Calculated properties

ordered Ba₁.₇₅Sr₀.₂₅ZnS₃ (Pm)
functional: PET-MAD-S 1.6+D3(BJ) (machine-learned potential)
polycrystalline transverse sound velocity: 2.523 km s⁻¹
Debye temperature from elastic wave velocities: 281.7 K

ZnGeN2 (P21/c), (010) surface, 12.7 Å film
functional: LDA
remark: doubtful: it includes the strain energy of another functional's geometry
specific surface energy: 1.55 J/m^2

Ti4Ge3Si5 (C2)
functional: GGA-PBEsol
DOS within ~0.4 eV of EF: 0.363 states/eV per atom

ZnTiO₂Cl₂ (Pmm2), freestanding sheet, 2-layer-thick film
functional: LDA+U
remark: doubtful
E_vac − E_VBM: 6.50 eV